O(Hf)2 dangling-bond defect near the a-HfO2/ML-WSe2 interface, 1.5 Å into the amorphous HfO2 from interface 1, total charge 0, reaction: O-H + H′2 → O-H′ + HH′ by HSE06+D3(BJ) (remark: one path at one site in one model; HSE06 and r2SCAN have different tops; not checked against measurements) => forward barrier 1.98 eV, reverse barrier 1.91 eV
atomic H on (CH3)3CN-precovered Mo(321) (3.0 (CH3)3CN/nm²), cell cross-section 1.67 nm^2 by optB88-vdW//rev-vdW-DF2 (remark: the same calculation in rev-vdW-DF2 missed its lab check on clean surfaces; the layer has a lower arrangement that the search missed; the search may have missed a lower arrangement of the layer; the clean surface's cell may differ in width) => change in adsorption energy from the clean surface (positive if weaker) -0.09 eV
the reaction Ir(MeCp)(chd)* → Ir(MeCp)* + chd* on Ir(100), chd: 1,3-cyclohexadiene by optB88-vdW//rev-vdW-DF2 (remark: this method puts whole depositions too far uphill; an adsorbate's ring lies on the surface, and has nearly left its metal) => reaction energy (each species adsorbed separately) -1.21 eV
amorphous In-Ga-O with In:Ga = 3:1, O atom (bonded to 2 In and 1 Ga; 3.62 Å from the defect) at an O vacancy (charge +2; the missing O was bonded to 2 In and 2 Ga; nearest metals Ga at 2.2 Å, Ga at 2.3 Å, In at 2.3 Å, In at 2.4 Å and Ga at 3.6 Å) by LAK on r2SCAN geometries (remark: such values missed their lab check; a learned potential made the glass) => quadrupole coupling C_Q of ¹⁷O 4.78 MHz
TiAlN2 (I4_1/amd), Ar bound to the Al vacancy, Ar surrounded by 6 N, 3 Ti and 5 Al, one Ti atom leaving its own site for an Al site by PBEsol on rescaled r2SCAN geometries (remark: not checked against measurements; the small cell strains the interstitial, raising its energy; the lone vacancy reconstructs, with one Ti atom moved from its own site to a site of Al) => binding energy of interstitial Ar to the vacancy (positive if they attract, without zero-point energy) 4.99 eV, binding energy of interstitial Ar to the vacancy (positive if they attract, with zero-point energy from r2SCAN) 4.98 eV
wurtzite aluminium nitride, Zn_Al-V_Al pair, charge -1, spin 3/2, about Cs symmetry, nucleus: N with 3 Al at 1.84 Å, 3.24 Å from the atom with the most spin by DFT-HSE06 => net p spin on the atom (in its PAW sphere) 0.229 electrons
α-cristobalite SiO2(101) with 4.9 single silanols per nm², band of the bend of OH bonded to Si (mixed with the Si-O stretch of OH bonded to Si; motion of the slab's own bonds; 5 modes per cell) at the reacting site after the step Sn-O-H* + HfCl4 → Sn-O-HfCl3* + HCl (earlier: SnCl4 binds at O-H and loses Cl as HCl, then H2O replaces the grafted group's Cl with OH, releasing HCl (three times)), 1.6 nm² cell by r2SCAN+rVV10 (remark: not checked against measurements; the product may have lower forms) => infrared intensity (per cell, field normal to the surface) 240 km/mol
a single Pd adatom on bare RuO2(110), unreacted with the surface by r2SCAN+rVV10 (remark: this method missed its lab check; the slab's magnetism may be an artefact) => binding energy against the free atom (positive if bound) 2.61 eV
nitrogen dangling bond with two Si neighbours and one Ga neighbour plus an added H atom, near the interface of Si3N4 grown on the polar faces of Al0.25Ga0.75N, 1.3 Å into the a-Si3N4 layer from interface 1 with the (0001) metal face of Al0.25Ga0.75N by DFT-r2SCAN (remark: one site in one model; a lower structure may be missing; a form with H as a separate proton is probably lower; not checked against measurements) => binding energy (positive if bound) relative to a free H atom (Fermi level at the VBM of Al0.25Ga0.75N) 3.86 eV
antipolar orthorhombic (Pbca) Hf0.5Zr0.5O2 with Gd on 12.5% of the cation sites and compensating vacancies on 3.12% of the O sites, clamped to the polar phase's (001) plane at -2% biaxial strain, in its own lowest orientation, one quasi-random Hf14Zr14Gd4O62 cell by r2SCAN+rVV10 => effective coordination number of Gd 6.7, mean bond length of Gd 2.313 Å, effective coordination number of Hf 6.6, mean bond length of Hf 2.122 Å, effective coordination number of Zr 6.6, mean bond length of Zr 2.139 Å
HfZrO4 (Pc), Co on Hf's site, polar orthorhombic phase, Hf and Zr in alternate (001) planes, charge -3, spin 1, about C1 symmetry, nucleus: Co with 3 O at 2.02 to 2.09 Å, part of the defect and with the most spin by DFT-HSE06 (remark: transition-metal guests' couplings missed their lab check; the orbital term is left out, and may be large) => isotropic ⁵⁹Co hyperfine coupling a -224 MHz, axial ⁵⁹Co hyperfine coupling b (A∥ = a + 2b) 25.2 MHz
the aqueous reaction Si(NH2)3(NHSiF3) + H2O → Si(NH2)4 + SiF3(OH), undissociated molecules at 1 mol/L in pure water, no explicit solvent by ωB97M-V/C-PCM//B3LYP-D4 (remark: checked against only a few measurements) => Gibbs energy of reaction at 25 °C -25.3 kJ/mol
hydrogen-free silicon oxycarbide glass with 9 atomic percent carbon (simulated as Si42C10O64), reaction Si-O + H2S → Si-SH + H-O of one molecule with one Si-O bond, scissile bond of 1.68 Å chosen to give a low-energy transition structure, attacked Si center bearing 3 O and 1 C, departing O 2-fold coordinated by Si with a bond angle of 125° by PBE0-D3(BJ) on r2SCAN+rVV10 geometries (remark: not checked against measurements; the glass is a bond-switching model) => energy of the molecule beside the bond before it reacts (relative to the free gas and the empty glass) -0.53 eV
bixbyite yttrium(III) oxide, Ge_Y-O_i pair, charge 0, spin 1/2, on the Y site with 6 O at a mean 2.28 Å, about C1 symmetry, nucleus: O with 1 Ge at 1.81 Å and 3 Y at 2.33 to 2.44 Å, 4.92 Å from the atom with the most spin by r2SCAN on HSE06 geometries (remark: this charge is never the stable one; in a test radical the isotropic part was over 25% off the all-electron value) => isotropic ¹⁷O hyperfine coupling a -5.87 MHz, axial ¹⁷O hyperfine coupling b (A∥ = a + 2b) -3.30 MHz
Co(0001) (clean surface), O atom (bonded to H and C) of intact adsorbed tBuCOOH, areal coverage of 1.19 per square nanometer by r2SCAN ΔSCF on r2SCAN+rVV10 geometries (remark: its lab check passed, but had no case like this) => core-level O 1s binding energy (from the Fermi level, calibrated to one measured line) 533.59 eV
rutile TiO2 (P42/mnm), Os on Ti's site, charge -1, spin 1/2, about C2h symmetry, nucleus: Ti with 6 O at 1.93 to 2.03 Å, 3.58 Å from the atom with the most spin, mean of 4 alike by DD-PBE0 on HSE06 geometries (remark: hardly checked against measurements for such a metal) => isotropic ⁴⁷Ti hyperfine coupling a 0.35 MHz, axial ⁴⁷Ti hyperfine coupling b (A∥ = a + 2b) 0.30 MHz
alpha-aluminium oxide, C_O-Zr_Al pair, charge-state-specific ground-state geometry by DFT-r2SCAN (remark: the supercell may bias an open shell's anisotropy; not checked against measurements) => lowest principal value of the elastic dipole (positive if it expands the crystal) (charge 0) 19.7 eV, middle principal value of the elastic dipole (positive if it expands the crystal) (charge 0) 25.3 eV, highest principal value of the elastic dipole (positive if it expands the crystal) (charge 0) 30.4 eV
amorphous In-Ga-O with In:Ga = 1:2, O atom (bonded to 1 In and 2 Ga; 3.61 Å from the defect) at interstitial H (charge +1; as a hydroxyl; nearest metals Ga at 2.3 Å, Ga at 2.4 Å, In at 2.8 Å, Ga at 3.0 Å and Ga at 3.0 Å) by HSE06 on r2SCAN geometries (remark: such values missed their lab check; a learned potential made the glass) => quadrupole coupling C_Q of ¹⁷O 6.01 MHz
HF-mediated Ga–P bond scission in the GaP model cluster Ga(OH)2(H2O)-PH2 in water, extra explicit H2O: 3, etchant: 1 mol/L, pathway: direct, no adduct by ωB97M-V/SMD//B3LYP-D4 (remark: this method missed its lab check; the metal has fewer neighbors than in many solids, so may react far more easily than its film; the metal may hold too few waters; ωB97M-V's barriers on metals are below measured ones) => gas-phase electronic part of the Gibbs energy barrier at 25 °C 127.9 kJ/mol, continuum solvation part of the Gibbs energy barrier at 25 °C -36.9 kJ/mol, zero-point part of the Gibbs energy barrier at 25 °C -16.0 kJ/mol, thermal enthalpy part of the Gibbs energy barrier at 25 °C -0.2 kJ/mol, entropic (-TΔS) part of the Gibbs energy barrier at 25 °C 0.6 kJ/mol
N_i near the a-Al2O3/a-InGaZn4O7 interface, 1.7 Å into amorphous InGaZn4O7 from interface 1, bonded to 1 Al + 2 O at charge +3 and to 1 O + 3 Zn at charge -1 by TASK (remark: one site in one model; the glass itself may hold the carrier; the same calculation in HSE06 missed its lab check) => transition level above valence band of amorphous InGaZn4O7 (0/-1) 2.03 eV
CH3C on the Al/Ru-terminated (110) surface of RuAl by rev-vdW-DF2 (remark: this method missed its lab check) => formation energy (against CH4(g) and H2(g)) 0.97 eV
unsupported (101) nanosheet comprising 6 cationic layers of t-ZrO2 (P42/nmc), indexed on a 3.6 × 3.6 × 5.2 Å cell, with 2 H2O taken up on each face, doped with 2 N for O and 1 O vacancy per 45 Å² cell, dopants in the second cation layer by r2SCAN on r2SCAN+rVV10 geometries (remark: the same calculation in r2SCAN+rVV10 missed its lab check; includes a lasting rearrangement of the host) => segregation energy from the film's middle (negative if favorable) -0.312 eV per N
hexagonal lanthanum(III) oxide, Al_La-V_O pair, charge -2, spin 1, on the O site with 4 La at a mean 2.39 Å, about C1 symmetry, nucleus: La with 7 O at 2.31 to 2.75 Å, 8.73 Å from the atom with the most spin by PBEsol on HSE06 geometries (remark: hardly checked against measurements for such a metal; the ground state is unsure; probably depends on the cell's size; the orbital term is left out, and may be large; the isotropic part lacks core polarization) => isotropic ¹³⁹La hyperfine coupling a 13.6 MHz, axial ¹³⁹La hyperfine coupling b (A∥ = a + 2b) -0.29 MHz
interstitial Ni in amorphous HfSiO4, lowest-energy site per supercell, averaged over supercells by PBEsol on r2SCAN geometries (remark: not checked against measurements; a learned potential made the glass) => transition level above valence band (+2/+1) 1.32 eV, transition level above valence band (+1/0) 2.38 eV, transition level above valence band (0/-1) 4.13 eV
nickel monoaluminide (NiAl) (Pm-3m), vacancy-assisted scandium migration, on the Al sublattice, in a pair with one Al vacancy by DFT-r2SCAN (remark: in the lowest pair an atom of Ni has filled the Al vacancy and left its own site empty) => Bader charge of Sc (in the lowest state) 1.52 e, magnetic moment of Sc (in the lowest state) 0 μB, relaxation volume (in the lowest state) 0.2 Å³, shortest Sc-Ni distance (in the lowest state) 2.50 Å, shortest Sc-Al distance (in the lowest state) 2.86 Å
gaseous Zr(SiCl3)Cl3, name: trichloro(trichlorosilyl)zirconium by G0W0@ωB97X-D3(BJ)//ωB97X-D3(BJ) (remark: not checked against measurements) => binding energy of occupied level 7 (counted from the highest, with levels of like energy grouped) 13.7 eV, binding energy of occupied level 8 (counted from the highest, with levels of like energy grouped) 13.7 eV, binding energy of occupied level 9 (counted from the highest, with levels of like energy grouped) 14.1 eV, binding energy of occupied level 10 (counted from the highest, with levels of like energy grouped) 14.6 eV, binding energy of occupied level 11 (counted from the highest, with levels of like energy grouped) 17.5 eV, binding energy of occupied level 12 (counted from the highest, with levels of like energy grouped) 25.1 eV
initially unpassivated, dimerized germanium (100) in the buckled p(2×2) structure, after adsorbing 12.5 nitrogen atoms per nm², 1.28 nm^2 surface supercell by HSE06//r2SCAN+rVV10 (remark: a rebuilt layer, which a real surface needn't reach; r2SCAN+rVV10 missed its lab check on level shifts) => shift of the vacuum level from the unmodified surface (against the potential deep in the slab) 0.08 eV
Mo-doped MgZnO2 (Pmc2₁), 12.5% Mo_Zn, 2.6×10²¹ cm⁻³, ordered alloy host, neutral periodic dopants, undoped r2SCAN lattice kept, Wyckoff site symmetry m, no SOC by LAK on r2SCAN geometries (remark: not checked against measurements; the host is distorted throughout the cell; another form is close in energy, and other methods may prefer it; one dopant per cell can't show mixed charge states) => number of free carriers per dopant in the host's bands 0.00
hexagonal gallium(III) nitride, Ag_i defect, charge +2, spin 1/2, about Cs symmetry, nucleus: Ga with 4 N at 1.94 to 1.96 Å, 2.68 Å from the atom with the most spin by PBEsol on HSE06 geometries (remark: the isotropic part lacks core polarization) => isotropic ⁶⁹Ga hyperfine coupling a -14.0 MHz, axial ⁶⁹Ga hyperfine coupling b (A∥ = a + 2b) 0.46 MHz
orthorhombic (Pca2_1) HfO2(001) ferroelectric capacitor with Ti-terminated TiN(111) electrodes at zero bias, 8 cation planes thick, rock-salt TiN strained to fit the film, abrupt single-domain model, polarization counted from cubic fluorite, with 1/2 O removed and 1/2 N added for each outermost cation at its top interface by LDA on r2SCAN+rVV10 geometries (remark: not checked against measurements) => energy difference between the polarities (polarized up minus down) -0.19 J/m²
R3m-phase InGaZnO4 doped on the Zn site at Ge/(Ge + Zn) = 25 at.% (3.1×10²¹ Ge atoms/cm³), ordered uncharged dopants of point symmetry m, crystal with separate gallium and zinc layers, r2SCAN-optimized lattice of the undoped material, spin-orbit effects ignored by HSE06 on r2SCAN geometries (remark: not checked against measurements) => theoretical band gap of the undoped host 2.996 eV
short-circuited Ir(111)/Hf0.5Zr0.5O2(111)/Ir(111) capacitor with the film in the ferroelectric Pca2_1 phase, 6 cation planes thick, ordered alloy, fcc Ir strained to fit the film, abrupt single-domain model, polarization counted from cubic fluorite, with 1 O added for each outermost cation at its top interface, polarized away from the top interface by TASK on r2SCAN+rVV10 geometries (remark: the same calculation in HSE06 missed its lab check) => electron barrier (interface that the polarization points away from) 3.91 eV, electron barrier (interface that the polarization points toward) 2.79 eV, hole barrier (interface that the polarization points away from) 1.34 eV, hole barrier (interface that the polarization points toward) 2.46 eV